First-principles data

## Pt3PdGe2Si2 (No. 6)
DFT (PBE) results
average DOS within approximately ±0.4 eV of the Fermi level: 0.274 states/eV per atom

## TaWMo2Se8 (Pmm2)
rVV10 results
remark: doubtful
average DOS within approximately ±0.4 eV of the Fermi level: 0.257 states/eV per atom

## TiTa2N3 (No. 139), neutral titanium-on-tantalum antisite defect, 30-atom cell
DFT (PBEsol) results
average DOS within approximately ±0.4 eV of the Fermi level: 0.415 states/eV per atom

## B27-TiB, hafnium incorporated on the titanium sublattice, 12.5% Hf
optB88-vdW results
average DOS within approximately ±0.4 eV of the Fermi level: 0.539 states/eV per atom

## TiMoTe4 (No. 187), neutral fluorine interstitial, under +1.5% of biaxial strain in the (0001) plane, 24-atom cell
DFT-LDA results
average DOS within approximately ±0.4 eV of the Fermi level: 0.389 states/eV per atom

## pyrite-type PtBi2 (No. 205)
r2SCAN meta-GGA results
average DOS within approximately ±0.4 eV of the Fermi level: 0.359 states/eV per atom

## WSnS2Se2 (P3m1), neutral Se vacancy (next to 3 W), 24-atom cell
rev-vdW-DF2 results
average DOS within approximately ±0.4 eV of the Fermi level: 0.387 states/eV per atom

## AuCuSb (No. 25), neutral antimony self-interstitial, 24-atom cell
DFT (PBEsol) results
average DOS within approximately ±0.4 eV of the Fermi level: 0.351 states/eV per atom

## NbMo2WSe8 (Pmm2)
r2SCAN+D3(BJ) results
average DOS within approximately ±0.4 eV of the Fermi level: 0.304 states/eV per atom
energy of mixing ΔE_mix (reference states: NbW3Se8 and NbMo3Se8, both in space group Pmm2): -0.426 meV per atom

## VMnB4 (No. 47)
DFT-LDA results
average DOS within approximately ±0.4 eV of the Fermi level: 0.476 states/eV per atom
spin polarization near the Fermi level: 4.55 %
maximum local spin moment: 1.515 μ_B

## Ru5Pt3 (No. 187)
r2SCAN meta-GGA results
average DOS within approximately ±0.4 eV of the Fermi level: 1.018 states/eV per atom

## FeCoPdNi (No. 47), gold incorporated on the nickel sublattice, 25% Au
DFT-LDA results
average DOS within approximately ±0.4 eV of the Fermi level: 0.914 states/eV per atom
spin polarization near the Fermi level: -53.83 %
total spin magnetic moment of the cell: 21.27 μ_B
maximum local spin moment: 2.807 μ_B

## KLaTa2O6 (No. 65), nitrogen incorporated on the oxygen sublattice (site 1 of 3), 1 in 18
DFT (PBE) results
average DOS within approximately ±0.4 eV of the Fermi level: 0.246 states/eV per atom

## A15 Nb3In
r2SCAN meta-GGA results
average DOS within approximately ±0.4 eV of the Fermi level: 1.265 states/eV per atom
maximum zone-centre phonon frequency ω_max of the modelled cell: 199.8 1/cm

## Ni2GeSi (No. 11), zinc incorporated on the silicon sublattice, 1 in 8
DFT (PBE) results
average DOS within approximately ±0.4 eV of the Fermi level: 0.287 states/eV per atom

## SnPtTe4 (No. 10), bismuth incorporated on the tin sublattice, 1 in 4
PBE+D3(BJ) results
average DOS within approximately ±0.4 eV of the Fermi level: 0.423 states/eV per atom

## YCo2B2 (No. 139)
r2SCAN meta-GGA results
average DOS within approximately ±0.4 eV of the Fermi level: 0.345 states/eV per atom

## LaZnO2 (No. 123)
DFT-LDA results
average DOS within approximately ±0.4 eV of the Fermi level: 0.262 states/eV per atom

## HfTaAlC (P-3m1), neutral Al-on-Ta antisite, 32-atom cell
DFT (PBE) results
average DOS within approximately ±0.4 eV of the Fermi level: 0.339 states/eV per atom

## PtTe2 (No. 164), phosphorus incorporated on the tellurium sublattice, 1 in 18
DFT (PBEsol) results
average DOS within approximately ±0.4 eV of the Fermi level: 0.353 states/eV per atom

## MoGeSi (No. 62), neutral germanium-on-molybdenum antisite defect, 24-atom cell
DFT (PBEsol) results
average DOS within approximately ±0.4 eV of the Fermi level: 0.269 states/eV per atom

## TiBiFe2O6 (R3)
revPBE results
remark: not the ground state; doubtful
average DOS within approximately ±0.4 eV of the Fermi level: 0.432 states/eV per atom
spin polarization near the Fermi level: -91.72 %

## Hf4CN3 (No. 221)
r2SCAN+rVV10 results
average DOS within approximately ±0.4 eV of the Fermi level: 0.252 states/eV per atom

## Ti5NbRu6 (No. 139)
vdW-DF-C09 results
average DOS within approximately ±0.4 eV of the Fermi level: 0.532 states/eV per atom